First-principles data

When the C interstitial (C_i) in zircon-type HfSiO4 is calculated with r2SCAN with HSE06 band edges (remark: further charges may be stable), the (0/−) defect level above the top of the valence band is 4.07 eV, the (0/−) defect level below the bottom of the conduction band is 3.18 eV, the (−/2−) defect level above the top of the valence band is 4.67 eV and the (−/2−) defect level below the bottom of the conduction band is 2.57 eV.

We ran HSE06 on F at the Se position (F_Se) in monoclinic ordered Sn0.75Ge0.25Se in No. 6 (Wyckoff position 1a (0.9, 0, 0.76)) and found that its (+/0) defect level above the top of the valence band is 0.95 eV and its (+/0) defect level below the bottom of the conduction band is 0.00 eV.

When antisite Al on the Hg sublattice (Al_Hg) in defect chalcopyrite Al2HgSe4 is calculated with r2SCAN with HSE06 band edges (remark: further charges may be stable), the number of unpaired spins in charge state +1 is 0.00 and the number of unpaired spins in charge state 0 is 1.

When a disordered solid solution of NbxAl1−xB2 (x = 0.5) in No. 191 is calculated with r2SCAN, the heat of formation is -0.39 eV/atom.